{"compound": "Ge3Si3N8", "space_group": "R-3m", "system": "neutral N-site vacancy (V_{N}) (next to 3 Ge and 1 Si), 28-atom host supercell, chemical potentials taken from the elemental phases", "method": "PBE", "remark": "doubtful: it includes the strain energy of another functional's geometry", "formation energy [eV]": 3.34}
{"compound": "As4S3Se3", "space_group": "Cm", "method": "PBE+D3(BJ)", "lattice constant a [Å]": 13.02, "lattice constant b [Å]": 3.663, "lattice constant c [Å]": 9.157, "density [g/cm³]": 4.837, "mean distance to the nearest neighbour [Å]": 2.441, "β of the conventional cell [°]": 96.01, "observed": "As4S3Se3 (amorphous): density = 3.92 g/cm³"}